DFT results

Sc diffusion along the coincidence interface of Ru(0001) with Ti-terminated TiN(111), matched at 16:13 surface cells, rotated by 13.9°, TiN strained by 0.3% and 0.3% by GGA-PBEsol (remark: the same calculation in r2SCAN missed its lab check; an idealized interface) → ΔE for moving the solute from its most stable bulk Ru site to the segregation site (negative = downhill) -0.33 eV
Zn at a (11-24)[1-100] STGB in hcp Ru, solute coverage 1.55 atoms/nm² by r²SCAN (remark: this method missed its lab check) → E_seg at the most stable site (reference: most stable site in bulk Ru, negative = bound) -0.74 eV